Calculated properties

Q: What does optB88-vdW on rev-vdW-DF2 geometries give for an ordered monolayer of the alcohol C10H5F17O (R-OH → RO* + H*, R = 1H,1H,2H,2H-perfluorodecyl, H* on a surface anion) on unpassivated (110) face of rutile-structured TiO<sub>2</sub> (areal density 2.61 nm⁻², 1-molecule supercell) (remark: not checked against measurements; sensitive to the slab's thickness)?
A: The SAM formation energy per molecule vs the unfunctionalized surface and gas-phase precursor (negative if exothermic) is -2.33 eV.

Task: estimate the rev-vdW-DF2 result for an ordered monolayer of the carboxylic acid C19H38O2 (R-COOH → RCOO* + ½ H2, R = octadecyl) on bare Pd(111) (3.81 molecules per nm², 1 per cell) (remark: not checked against measurements; r2SCAN+rVV10's magnetism here may be an artefact).
Answer: SAM formation energy per molecule vs the unfunctionalized surface and gas-phase precursor (negative if exothermic) -1.78 eV, areal reaction energy ΔE/A (uncoated surface and gas as reference, ΔE < 0 favorable) -6.8 eV/nm² and Φ<sub>bare</sub> 5.59 eV

Task: estimate the rev-vdW-DF2 result for an ordered monolayer of the thiol C2H6S (R-SH → RS* + H*, R = ethyl, H* on a surface anion) on bare wurtzite ZnO(10-10) (3.98 molecules per nm², 2 per cell) (remark: not checked against measurements).
Answer: SAM formation energy per molecule vs the unfunctionalized surface and gas-phase precursor (negative if exothermic) -1.95 eV and areal reaction energy ΔE/A (uncoated surface and gas as reference, ΔE < 0 favorable) -7.7 eV/nm²

Q: What does rev-vdW-DF2 give for an ordered monolayer of the phosphonic acid C11H26NO3P (R-PO(OH)2 → RPO3H* + ½ H2, R = 11-aminoundecyl) on bare Ta(110) (5.21 molecules per nm², 2 per cell) (remark: not checked against measurements)?
A: The SAM formation energy per molecule vs the unfunctionalized surface and gas-phase precursor (negative if exothermic) is -3.91 eV, the areal reaction energy ΔE/A (uncoated surface and gas as reference, ΔE < 0 favorable) is -20.4 eV/nm² and the Φ<sub>bare</sub> is 5.02 eV.